Crystal & Space group & Theory & Average volume per atom [Å³ per atom] \\
\hline
Y$_{4}$AsN$_{2}$Se & #10 & PET-MAD-S 1.6 (machine-learned potential) & 18.9 \\